crystal	lab value	theory	remark	result
In0.25Al0.375Ga0.375As/In0.3125Ga0.6875As heterojunction, coherently strained to (001)-oriented In0.375Al0.625As	-	HSE06+SOC	-	conduction-band offset (In0.3125Ga0.6875As minus In0.25Al0.375Ga0.375As) -0.423 eV; valence-band offset (In0.25Al0.375Ga0.375As minus In0.3125Ga0.6875As) -0.185 eV; calculated energy gap of In0.25Al0.375Ga0.375As 1.33 eV; calculated energy gap of In0.3125Ga0.6875As 0.719 eV
Zn0.5Cd0.5Se/Zn0.5625Cd0.3125Mg0.125S0.625Se0.375 heterojunction, coherently strained to (001)-oriented InP	-	HSE06+SOC	-	conduction-band offset (Zn0.5625Cd0.3125Mg0.125S0.625Se0.375 minus Zn0.5Cd0.5Se) 0.292 eV; valence-band offset (Zn0.5Cd0.5Se minus Zn0.5625Cd0.3125Mg0.125S0.625Se0.375) 0.243 eV; calculated energy gap of Zn0.5Cd0.5Se 1.75 eV; calculated energy gap of Zn0.5625Cd0.3125Mg0.125S0.625Se0.375 2.29 eV
In0.625Ga0.375P/In0.0625Ga0.9375As heterojunction, coherently strained to (001)-oriented In0.625Ga0.375P	-	HSE06+SOC	-	conduction-band offset (In0.0625Ga0.9375As minus In0.625Ga0.375P) -0.157 eV; valence-band offset (In0.625Ga0.375P minus In0.0625Ga0.9375As) -0.475 eV; calculated energy gap of In0.625Ga0.375P 1.71 eV; calculated energy gap of In0.0625Ga0.9375As 1.08 eV
In0.5625Ga0.4375As/In0.6875Al0.1875Ga0.125As0.8125Sb0.1875 on InP(001)	-	HSE06+SOC	-	conduction-band offset (In0.6875Al0.1875Ga0.125As0.8125Sb0.1875 minus In0.5625Ga0.4375As) 0.189 eV; valence-band offset (In0.5625Ga0.4375As minus In0.6875Al0.1875Ga0.125As0.8125Sb0.1875) -0.209 eV; calculated energy gap of In0.5625Ga0.4375As 0.601 eV; calculated energy gap of In0.6875Al0.1875Ga0.125As0.8125Sb0.1875 0.581 eV
Zn0.25Cd0.75Se/Zn0.3125Cd0.625Mg0.0625S0.6875Se0.3125 heterojunction, coherently strained to (001)-oriented InP	-	HSE06+SOC	-	conduction-band offset (Zn0.3125Cd0.625Mg0.0625S0.6875Se0.3125 minus Zn0.25Cd0.75Se) 0.183 eV; valence-band offset (Zn0.25Cd0.75Se minus Zn0.3125Cd0.625Mg0.0625S0.6875Se0.3125) 0.382 eV; calculated energy gap of Zn0.25Cd0.75Se 1.51 eV; calculated energy gap of Zn0.3125Cd0.625Mg0.0625S0.6875Se0.3125 2.07 eV
Al0.125Ga0.875N/Al0.375Ga0.625N on GaN(10−10)	-	HSE06+SOC	-	conduction-band offset (Al0.375Ga0.625N minus Al0.125Ga0.875N) 0.242 eV; calculated energy gap of Al0.125Ga0.875N 3.42 eV; calculated energy gap of Al0.375Ga0.625N 3.82 eV
β-Ga2O3/β-Al0.5In0.25Ga1.25O3 heterojunction, coherently strained to (−201)-oriented β-Ga2O3	-	a dielectric-dependent hybrid+SOC	-	conduction-band offset (β-Al0.5In0.25Ga1.25O3 minus β-Ga2O3) 0.281 eV; calculated energy gap of β-Ga2O3 5.05 eV; calculated energy gap of β-Al0.5In0.25Ga1.25O3 5.18 eV
ZnS/Zn0.4375Mg0.5625S heterojunction, coherently strained to (001)-oriented ZnS	-	HSE06+SOC	-	conduction-band offset (Zn0.4375Mg0.5625S minus ZnS) 0.0868 eV; valence-band offset (ZnS minus Zn0.4375Mg0.5625S) 0.472 eV; calculated energy gap of ZnS 3.39 eV; calculated energy gap of Zn0.4375Mg0.5625S 3.95 eV
In0.0625Ga0.9375P/Al0.8125Ga0.1875P heterojunction, coherently strained to (001)-oriented Al0.8125Ga0.1875P	-	HSE06+SOC	-	conduction-band offset (Al0.8125Ga0.1875P minus In0.0625Ga0.9375P) -0.474 eV; valence-band offset (In0.0625Ga0.9375P minus Al0.8125Ga0.1875P) 0.511 eV; calculated energy gap of In0.0625Ga0.9375P 2.21 eV; calculated energy gap of Al0.8125Ga0.1875P 2.24 eV
GaSb/Zn0.1875Cd0.8125Se heterojunction, coherently strained to (110)-oriented GaSb	-	HSE06+SOC	this method failed a lab check: barrier for electrons	conduction-band offset (Zn0.1875Cd0.8125Se minus GaSb) -0.666 eV
In0.75Ga0.25As/In0.5Ga0.5As0.1875P0.8125 on In0.5Al0.5As(001)	-	HSE06+SOC	-	conduction-band offset (In0.5Ga0.5As0.1875P0.8125 minus In0.75Ga0.25As) 0.538 eV; valence-band offset (In0.75Ga0.25As minus In0.5Ga0.5As0.1875P0.8125) 0.276 eV; calculated energy gap of In0.75Ga0.25As 0.450 eV; calculated energy gap of In0.5Ga0.5As0.1875P0.8125 1.26 eV
In0.25Al0.4375Ga0.3125As/In0.625Al0.3125Ga0.0625As heterojunction, coherently strained to (001)-oriented InP	-	HSE06+SOC	-	conduction-band offset (In0.625Al0.3125Ga0.0625As minus In0.25Al0.4375Ga0.3125As) -0.248 eV; valence-band offset (In0.25Al0.4375Ga0.3125As minus In0.625Al0.3125Ga0.0625As) -0.0203 eV; calculated energy gap of In0.25Al0.4375Ga0.3125As 1.30 eV; calculated energy gap of In0.625Al0.3125Ga0.0625As 1.03 eV
In0.6875Al0.3125As0.6875P0.3125/InP heterojunction, coherently strained to (001)-oriented InP	-	HSE06+SOC	-	conduction-band offset (InP minus In0.6875Al0.3125As0.6875P0.3125) -0.103 eV; valence-band offset (In0.6875Al0.3125As0.6875P0.3125 minus InP) 0.179 eV; calculated energy gap of In0.6875Al0.3125As0.6875P0.3125 1.31 eV; calculated energy gap of InP 1.38 eV
In0.1875Al0.75Ga0.0625As/GaAs0.8125Sb0.1875 heterojunction, coherently strained to (001)-oriented GaAs	-	HSE06+SOC	-	conduction-band offset (GaAs0.8125Sb0.1875 minus In0.1875Al0.75Ga0.0625As) -0.172 eV; valence-band offset (In0.1875Al0.75Ga0.0625As minus GaAs0.8125Sb0.1875) -0.679 eV; calculated energy gap of In0.1875Al0.75Ga0.0625As 1.84 eV; calculated energy gap of GaAs0.8125Sb0.1875 0.989 eV
CdS0.5625Te0.4375/GaSb heterojunction, coherently strained to (110)-oriented GaSb	-	HSE06+SOC	this method failed a lab check: barrier for electrons	conduction-band offset (GaSb minus CdS0.5625Te0.4375) 0.441 eV
In0.0625Al0.1875Ga0.75As/In0.375Al0.625As on InP(001)	-	HSE06+SOC	-	conduction-band offset (In0.375Al0.625As minus In0.0625Al0.1875Ga0.75As) 0.351 eV; valence-band offset (In0.0625Al0.1875Ga0.75As minus In0.375Al0.625As) 0.351 eV; calculated energy gap of In0.0625Al0.1875Ga0.75As 0.909 eV; calculated energy gap of In0.375Al0.625As 1.61 eV
KNbO3/Ba0.5Sr0.5Hf0.25Ti0.75O3 heterojunction, coherently strained to (001)-oriented SrTiO3	-	a dielectric-dependent hybrid+SOC	this method failed a lab check: barrier for electrons	conduction-band offset (Ba0.5Sr0.5Hf0.25Ti0.75O3 minus KNbO3) 0.768 eV
La0.5Bi0.5ScO3/Ba0.5Sr0.5TiO3 heterojunction, coherently strained to (001)-oriented Ba0.5Sr0.5TiO3	-	a dielectric-dependent hybrid+SOC	this method failed a lab check: barrier for electrons	conduction-band offset (Ba0.5Sr0.5TiO3 minus La0.5Bi0.5ScO3) -1.18 eV
In0.5625Al0.4375P/GaP0.5625Sb0.4375 heterojunction, coherently strained to (001)-oriented InP	-	HSE06+SOC	-	conduction-band offset (GaP0.5625Sb0.4375 minus In0.5625Al0.4375P) 0.000342 eV; valence-band offset (In0.5625Al0.4375P minus GaP0.5625Sb0.4375) -0.799 eV; calculated energy gap of In0.5625Al0.4375P 1.84 eV; calculated energy gap of GaP0.5625Sb0.4375 1.04 eV
In0.1875Al0.125Ga0.6875As0.0625P0.9375/In0.3125Ga0.6875As0.8125P0.1875 heterojunction, coherently strained to (001)-oriented GaAs	-	HSE06+SOC	-	conduction-band offset (In0.3125Ga0.6875As0.8125P0.1875 minus In0.1875Al0.125Ga0.6875As0.0625P0.9375) -0.362 eV; valence-band offset (In0.1875Al0.125Ga0.6875As0.0625P0.9375 minus In0.3125Ga0.6875As0.8125P0.1875) -0.445 eV; calculated energy gap of In0.1875Al0.125Ga0.6875As0.0625P0.9375 1.90 eV; calculated energy gap of In0.3125Ga0.6875As0.8125P0.1875 1.09 eV
AlAs0.25Sb0.75/Hg0.4375Cd0.5625S0.6875Te0.3125 on InAs(110)	-	HSE06+SOC	this method failed a lab check: barrier for electrons	conduction-band offset (Hg0.4375Cd0.5625S0.6875Te0.3125 minus AlAs0.25Sb0.75) -1.35 eV
Si/Si0.875Sn0.125 on Si(110)	-	HSE06+SOC	-	conduction-band offset (Si0.875Sn0.125 minus Si) -0.227 eV; valence-band offset (Si minus Si0.875Sn0.125) -0.526 eV; calculated energy gap of Si 1.12 eV; calculated energy gap of Si0.875Sn0.125 0.370 eV
GaSb/AlSb heterojunction, coherently strained to (110)-oriented InAs	the interface of GaSb with AlSb: conduction band offset 0.487 eV (AlSb's edge is the higher, 300 K), valence band offset 0.4 eV (GaSb's edge is the higher, 300 K)	HSE06+SOC	-	conduction-band offset (AlSb minus GaSb) 0.319 eV; valence-band offset (GaSb minus AlSb) 0.424 eV; calculated energy gap of GaSb 0.619 eV; calculated energy gap of AlSb 1.36 eV
Zn0.1875Cd0.8125Se/Cd0.9375Mg0.0625S0.3125Se0.5625Te0.125 on InP(001)	-	HSE06+SOC	-	conduction-band offset (Cd0.9375Mg0.0625S0.3125Se0.5625Te0.125 minus Zn0.1875Cd0.8125Se) 0.0173 eV; valence-band offset (Zn0.1875Cd0.8125Se minus Cd0.9375Mg0.0625S0.3125Se0.5625Te0.125) -0.101 eV; calculated energy gap of Zn0.1875Cd0.8125Se 1.46 eV; calculated energy gap of Cd0.9375Mg0.0625S0.3125Se0.5625Te0.125 1.37 eV
AlN/GaN heterojunction, coherently strained to (0001)-oriented Al0.25Ga0.75N	the interface of AlN with GaN: conduction band offset 1.8 eV (in size, approximate value)	HSE06+SOC	-	conduction-band offset (GaN minus AlN) -1.37 eV; calculated energy gap of AlN 5.22 eV; calculated energy gap of GaN 3.26 eV
Ge0.875Sn0.125/Si0.75Ge0.25 heterojunction, coherently strained to (001)-oriented Si0.5Ge0.5	-	HSE06+SOC	-	conduction-band offset (Si0.75Ge0.25 minus Ge0.875Sn0.125) -0.346 eV; valence-band offset (Ge0.875Sn0.125 minus Si0.75Ge0.25) 0.921 eV; calculated energy gap of Si0.75Ge0.25 0.869 eV
Ba0.5Ca0.5ZrO3/PbZrO3 heterojunction, coherently strained to (001)-oriented PbZrO3	-	a dielectric-dependent hybrid+SOC	this method failed a lab check: barrier for electrons	conduction-band offset (PbZrO3 minus Ba0.5Ca0.5ZrO3) -0.845 eV
InAs/InAs0.75Sb0.25 heterojunction, coherently strained to (001)-oriented In0.75Al0.25As	-	HSE06+SOC	a layer has next to no gap	conduction-band offset (InAs0.75Sb0.25 minus InAs) 0.0568 eV; valence-band offset (InAs minus InAs0.75Sb0.25) -0.323 eV; calculated energy gap of InAs 0.316 eV; calculated energy gap of InAs0.75Sb0.25 0.0496 eV
Al0.5625Ga0.4375As0.375P0.625/In0.25Ga0.75As0.375P0.625 on AlP(001)	-	HSE06+SOC	-	conduction-band offset (In0.25Ga0.75As0.375P0.625 minus Al0.5625Ga0.4375As0.375P0.625) 0.251 eV; valence-band offset (Al0.5625Ga0.4375As0.375P0.625 minus In0.25Ga0.75As0.375P0.625) -0.455 eV; calculated energy gap of Al0.5625Ga0.4375As0.375P0.625 1.95 eV; calculated energy gap of In0.25Ga0.75As0.375P0.625 1.75 eV
AlP/GaP heterojunction, coherently strained to (001)-oriented Al0.125Ga0.875P	the interface of AlP with GaP (zincblende): valence band offset 0.55 eV (GaP's edge is the higher)	HSE06+SOC	-	conduction-band offset (GaP minus AlP) 0.601 eV; valence-band offset (AlP minus GaP) -0.603 eV; calculated energy gap of AlP 2.21 eV; calculated energy gap of GaP 2.21 eV
In0.9375Al0.0625As/In0.25Al0.5Ga0.25Sb heterojunction, coherently strained to (110)-oriented In0.0625Ga0.9375Sb	-	HSE06+SOC	-	conduction-band offset (In0.25Al0.5Ga0.25Sb minus In0.9375Al0.0625As) 1.27 eV; valence-band offset (In0.9375Al0.0625As minus In0.25Al0.5Ga0.25Sb) -0.528 eV; calculated energy gap of In0.9375Al0.0625As 0.281 eV; calculated energy gap of In0.25Al0.5Ga0.25Sb 1.02 eV
Al0.625Ga0.375P/GaP heterojunction, coherently strained to (001)-oriented GaAs0.5P0.5	-	HSE06+SOC	-	conduction-band offset (GaP minus Al0.625Ga0.375P) 0.244 eV; valence-band offset (Al0.625Ga0.375P minus GaP) -0.394 eV; calculated energy gap of Al0.625Ga0.375P 2.06 eV; calculated energy gap of GaP 1.91 eV